DFT results

## V_Si near the interface of SiO₂ on the polar faces of 4H-SiC, C-coordinated site (CN = 4) in 4H-SiC, d = 3.8 Å from interface 2, (0001̄) C face in contact with SiO₂
TASK results
remark: one site in one model; a metastable level in HSE06; the defect moves or rebonds away from this site; the same calculation in HSE06 missed its lab check
thermodynamic transition level ε(+1/-1) relative to the 4H-SiC valence band maximum: 1.45 eV